First-principles data

| formula | case | functional | remark | result |
|---|---|---|---|---|
| atomic O on Rh(100) | - | RPBE//rev-vdW-DF2 | the same calculation in rev-vdW-DF2 missed its lab check | E_form using H₂O gas and H₂ gas as references 0.68 eV |
| cyclo[C(CH3)CH2CH2CHCH] adsorbed on Ir(100) | - | rev-vdW-DF2 | this method missed its lab check | E_form using CH₄ gas and H₂ gas as references 3.61 eV |
| CH₂CH₂OH on Ru(0001) with 1.3 DMBD nm⁻² preadsorbed | 1.59 nm² cell, dmbd: 2,3-dimethylbutadiene | rev-vdW-DF2 | this method missed its lab check on clean surfaces | formation energy taking CH₄(g), H₂O(g) and H₂(g) as reference states 1.41 eV |